Q: What does r²SCAN give for Ca4OS3 (Pmn21)?
A: The computed energy gap is 3.4 eV.

Task: estimate the DFT-LDA result for Ga2AsPSe6Te2 (P1).
Answer: computed energy gap 0.5 eV